Calculated properties

Crystal	Symmetry	Case	measured	Functional	Remark	Result
Pb2Sn2S3Te	Pmm2, No. 25	uniaxial [100] strain of -3.6%, laterally clamped	-	HSE06 hybrid DFT	doubtful: the gap is so narrow that the bands may be crossed or inverted	theoretical band-gap energy 0.12 eV
Ba-Au-Sn compound BaAu4Sn	F-43m, No. 216	-	-	r2SCAN meta-GGA	-	ΔHf -0.37 eV per atom
C6H18SSi2	C2/c, No. 15	-	-	DSH	-	theoretical band-gap energy 8.02 eV
KBiSeTe	R3m, No. 160	-	-	DFT (PBEsol)	doubtful	directionally averaged hole effective mass (harmonic mean) 1.576 m₀
Mg6SnO8 (magnesium tin oxide)	Fm-3m, No. 225	-	-	vdW-DF-cx	-	theoretical band-gap energy 3.61 eV
IrPt2AgO6 (iridium platinum silver oxide)	R3, No. 146	-	-	SevenNet-0 (machine-learned potential)	without LO-TO splitting	maximum zone-center phonon frequency (no LO-TO splitting) 512 cm^-1
Hg2Zn3S2Se3	Imm2, No. 44	-	-	Stillinger-Weber (force field)	without LO-TO splitting	maximum zone-center phonon frequency (no LO-TO splitting) 438 cm^-1
Nb2Co2GaAs (niobium cobalt gallium arsenide)	I-42d, No. 122	-	-	HSE06 hybrid DFT	-	volume 14.9 Å³/atom
Cd-Cu compound CdCu8	I4/mmm, No. 139	-	-	SevenNet-l3i5 (machine-learned potential)	-	shear modulus (VRH average) 31.62 GPa; Young's modulus (Voigt–Reuss–Hill average) 88.26 GPa; elastic stiffness coefficient c11 191.6 GPa; elastic stiffness coefficient c12 100.2 GPa; elastic stiffness coefficient c13 130.8 GPa; elastic stiffness coefficient c33 163.2 GPa
Al7P3As3Sb	Imm2, No. 44	-	-	r2SCAN meta-GGA	-	ΔHf -0.60 eV per atom
W-Ru-Co compound W2RuCo	P4/mmm, No. 123	-	-	r2SCAN-L	-	theoretical band-gap energy 0.00 eV
Cu4CdSnS6	P2/m	-	-	HSE12s	-	theoretical band-gap energy 0.00 eV
MoAgCl6 (molybdenum silver chloride)	R-3, No. 148	uniaxial strain ε = +1% along [1-100]	-	DFT (PBEsol)	-	average DOS within approximately ±0.2 eV of the Fermi level 0.562 states/eV per atom; near-EF spin polarization 97.06 %; maximum local spin moment 0.742 μB; strain energy Es 0.216 meV/atom; axial stress under uniaxial loading (tensile positive) 0.274 GPa
In3TeS2	P-3m1, No. 164	same cell size and shape as Bi3TeS2	-	r2SCAN+D3(BJ)	-	average nearest-neighbor distance 2.806 Å; mean distance between the In site and its first-shell neighbors 2.917 Å
1T-stannic selenide	-	+1.5% isotropic strain within the (10-10) plane	unstrained SnSe2 (trigonal, P-3m1): electron mass = 2.9 m_e (density-of-states)	rev-vdW-DF2	doubtful: the gap is so narrow that the bands may be inverted	electron effective mass m* 0.29 m₀
CrAl4	I4/m	-	-	r2SCAN meta-GGA	doubtful: it relaxed to a cell whose proportions differ from the given one's by over 8%	min. optical phonon freq. at Γ (imag. as negative) 212.2 cm^-1